Task: estimate the WC result for the yttrium indium oxide YIn₅O₉ [Cm, monoclinic] (remark: doubtful: it includes the strain energy of another functional's geometry).
Answer: energy relative to the composition-weighted average of Y₂O₃ and In₂O₃ in their C2/m forms -0.979 meV per atom